Computed values

Ca2Pt4Sn3 [Cmce]; r²SCAN; hyperbolic spectral bandwidth Δ(ħω): 0.00 eV; interband ε2 averaged over 800–2500 nm: 41
BaPt4Al6 [P-6m2]; r²SCAN; hyperbolic spectral bandwidth Δ(ħω): 0.00 eV; interband ε2 averaged over 800–2500 nm: 50
RuRhAl2 [P4/mmm]; r²SCAN; hyperbolic spectral bandwidth Δ(ħω): 0.00 eV; interband ε2 averaged over 800–2500 nm: 17
LaMgPtAu [R3m]; r²SCAN; hyperbolic spectral bandwidth Δ(ħω): 0.00 eV; interband ε2 averaged over 800–2500 nm: 31
Ag2CuSnSe3S [Cm]; r²SCAN+rVV10; hyperbolic spectral bandwidth Δ(ħω): 0.07 eV; interband ε2 averaged over 800–2500 nm: 6.2
Ni2Cu2Zn7 [Imm2]; r²SCAN; hyperbolic spectral bandwidth Δ(ħω): 0.00 eV; interband ε2 averaged over 800–2500 nm: 35
Zr6N [P-31m]; r²SCAN; hyperbolic spectral bandwidth Δ(ħω): 0.00 eV; interband ε2 averaged over 800–2500 nm: 43
La2Ni2ZnGa3 [Cmmm]; r²SCAN; hyperbolic spectral bandwidth Δ(ħω): 0.00 eV; interband ε2 averaged over 800–2500 nm: 31
Sr4AuN2 [Cmcm]; r²SCAN+rVV10; hyperbolic spectral bandwidth Δ(ħω): 0.24 eV; interband ε2 averaged over 800–2500 nm: 4.0
Mg2GaSn2 [Cmc21]; r²SCAN; hyperbolic spectral bandwidth Δ(ħω): 0.00 eV; interband ε2 averaged over 800–2500 nm: 96
YCu2Ga3 [P6/mmm]; r²SCAN; hyperbolic spectral bandwidth Δ(ħω): 0.00 eV; interband ε2 averaged over 800–2500 nm: 24
BaPd4Al8 [I4/mmm]; r²SCAN; hyperbolic spectral bandwidth Δ(ħω): 0.00 eV; interband ε2 averaged over 800–2500 nm: 36
Sr2Pd12P7 [P-3]; r²SCAN; hyperbolic spectral bandwidth Δ(ħω): 0.00 eV; interband ε2 averaged over 800–2500 nm: 37
BaMgZn3 [P42/mmc]; r²SCAN; hyperbolic spectral bandwidth Δ(ħω): 0.00 eV; interband ε2 averaged over 800–2500 nm: 32
Ca2Ag5 [Ibam]; r²SCAN; hyperbolic spectral bandwidth Δ(ħω): 0.00 eV; interband ε2 averaged over 800–2500 nm: 43
Zr2Sb [I4/mmm]; r²SCAN; hyperbolic spectral bandwidth Δ(ħω): 0.00 eV; interband ε2 averaged over 800–2500 nm: 32